Simulation summary

When a Sn atom (bonded to 4 F) of intact adsorbed SnF4 on bare (111)-oriented copper surface (coverage 1.14 per nm²) is calculated with PBEsol ΔSCF on r²SCAN+rVV10 geometries (remark: its lab check passed, but had no case like this; partly dissociated, with a bond stretched by over 18%; its calibration, in a metal, may not carry over), the core-level Sn 3d5/2 binding energy (from the Fermi level, calibrated to one measured line) is 486.46 eV.

When a Sn atom (in C6H18N3Sn; bonded to 3 N) of reacted Sn(NMe2)4 (split into C6H18N3Sn (on In) and C2H6N (on P)) on InP(110) (clean surface) (coverage 0.68 per nm²) is calculated with HSE06 ΔSCF on r²SCAN+rVV10 geometries (remark: its lab check passed, but had no case like this; its calibration, in a metal, may not carry over; other products may be lower), the core-level Sn 3d5/2 binding energy (from the vacuum level of the adsorbate-free surface, calibrated to one measured line) is 490.59 eV.

We ran PBEsol ΔSCF on r²SCAN+rVV10 geometries on a Sn atom (in C6H18N3Sn; bonded to 3 N, and to O of the surface) of the adsorbed product of the step O-H* + Sn(NMe2)4 → O-Sn(NMe2)3* + HNMe2 on Ge(100)-(2×1):H,OH with one of each on every dimer and all OH along the same edge of the row (coverage 0.78 per nm²) (remark: its lab check passed, but had no case like this; its calibration, in a metal, may not carry over; the product may have lower forms; less sure, as electrons probably drifted into a level that the hole pulls down) and found that its core-level Sn 3d5/2 binding energy (from the vacuum level of the adsorbate-free surface, calibrated to one measured line) is 490.99 eV.

We ran PBEsol ΔSCF on HSE06 geometries on an added Sn atom (bonded to 5 O at 1.98 to 2.28 Å and 1 F at 2.10 Å; 4.1 Å into the amorphous InGaZnO4 from the interface) at Sn on Ga's site with added F (charge 0; 5.0 Å into the amorphous InGaZnO4 from the interface) in a stack of model 2 of an amorphous SiO2 film on amorphous InGaZnO4 (remark: atoms' shifts narrowly missed their lab check; one small model of the interface) and found that its core-level Sn 3d5/2 binding energy (from the valence band maximum of amorphous InGaZnO4, calibrated to one measured line) is 485.35 eV.

When a Sn atom (in a molecule with no bond to the surface; bonded to 4 N) of intact adsorbed Sn(NMe2)4 on α-cristobalite SiO2(101) with 2.4 OSiMe3 and 2.4 OH per nm² (coverage 0.61 per nm²) is calculated with PBEsol ΔSCF on r²SCAN+rVV10 geometries (remark: its lab check passed, but had no case like this; one of several forms of this termination; its calibration, in a metal, may not carry over; at best metastable, as a reacted form is lower), the core-level Sn 3d5/2 binding energy (from the vacuum level of the adsorbate-free surface, calibrated to one measured line) is 491.01 eV.